Simulation summary

DFT (r2SCAN) gives SrCu9Ge4 (I4/mcm) a room-temperature resistivity of 19 μΩ-cm.
DFT (r2SCAN) predicts that Li4B3C5 (P6_3/mmc) has a room-temperature resistivity of 9 μΩ-cm.
DFT (r2SCAN) predicts that Na2BaO (P4/nmm) has a room-temperature resistivity of 10 μΩ-cm.
DFT (r2SCAN) predicts that TiTaBi2 (P4mm) has a room-temperature resistivity of 16 μΩ-cm.
DFT (r2SCAN) predicts that Pt5InAs (P4/mmm) has a room-temperature resistivity of 15 μΩ-cm.
DFT (r2SCAN) gives V3B4 (P4_2/nmc) a room-temperature resistivity of 14 μΩ-cm.
DFT-PBEsol predicts that Pd5InAs (P4/mmm) has a room-temperature resistivity of 12 μΩ-cm.
DFT-PBEsol predicts that Pa2AlGe5 (P4/mmm) has a room-temperature resistivity of 10 μΩ-cm.
DFT (r2SCAN) predicts that LuFeCoSi2 (I-4m2) has a room-temperature resistivity of 12 μΩ-cm.
DFT (r2SCAN) gives Ru3OsSi4 (R-3m) a room-temperature resistivity of 4 μΩ-cm.
DFT (r2SCAN) predicts that CaZn2Al2Ge2 (P-3m1) has a room-temperature resistivity of 37 μΩ-cm.
DFT (r2SCAN) gives Ti4PdB6 (P-6m2) a room-temperature resistivity of 58 μΩ-cm.